Formula & Case & Method & Remark & Result \\
\hline
P at the coincidence interface of Rh(111) with Ti-terminated TiN(111) & one solute atom per 1.00 nm², matched at 16:13 surface cells, rotated by 13.9°, TiN strained by -0.4% and -0.4% & r²SCAN & not checked against measurements; an idealized interface, with no sites tried inside the TiN & impurity segregation energy from substitutional solution in bulk rhodium, energetically most favourable site (negative if bound) -0.62 eV \\
fcc Rh symmetric tilt Σ5 (210)/[001] GB with Cu solute & on a Rh site at a distance of 1.1 Å from the grain boundary plane, 1 solute atom per 0.81 nm² of boundary & r²SCAN & this method missed its lab check & segregation energy relative to a substitutional site in bulk Rh (negative = favorable segregation) -0.21 eV \\
Cl segregant at the coincidence interface between Rh(111) and β-Si3N4(0001) & 1 solute per 1.56 nm², 25:3 surface unit cell match, twist angle 30°, Si3N4 strain 2% and 2% & r²SCAN & not checked against measurements; an idealized interface, with no sites tried inside the Si3N4 & impurity segregation energy from substitutional solution in bulk rhodium, energetically most favourable site (negative if bound) -2.34 eV \\
Si at the coincidence interface of Rh(111) with Al-terminated α-Al2O3(0001) & substituting for Rh 3.2 Å from the interface plane, one solute atom per 0.75 nm², matched at 3:1 surface cells, rotated by 30°, Al2O3 strained by -2.2% and -2.2% & r²SCAN & not checked against measurements; an idealized interface, with no sites tried inside the Al2O3; the cell's two interfaces act on each other across the thin layer; the host has moments that may be an artifact & segregation energy relative to a substitutional site in bulk Rh (negative = favorable segregation) -0.41 eV \\
F segregant at the Ta-terminated Rh(111)/WC-type TaN(0001) coincidence interface & substituting for Rh 0.4 Å from the interface plane, towards the TaN, one solute atom per 1.00 nm², matched at 16:13 surface cells, rotated by 13.9°, TaN strained by 1.5% and 1.5% & r²SCAN & not checked against measurements; an idealized interface, with no sites tried inside the TaN; the solute relaxes over 1 Å off that site & segregation energy relative to a substitutional site in bulk Rh (negative = favorable segregation) -1.53 eV \\